Computed values

compound, case, method, remark, electric quadrupole coupling constant C_Q of the O-17 nucleus [MHz], electric-field-gradient (EFG) asymmetry η
InGaZnO4 in a low-density amorphous state at 5.53 g/cm³, "O atom (bonded to 1 In, 1 Ga and 1 Zn; 3.00 Å from the defect) at interstitial H (charge +1; as a hydroxyl; nearest metals Zn at 2.6 Å, In at 2.7 Å, In at 2.8 Å, Ga at 3.2 Å and Ga at 3.2 Å)", DFT-r2SCAN, such values missed their lab check; a learned potential made the glass; includes a lasting rearrangement of the glass, 5.25, 0.83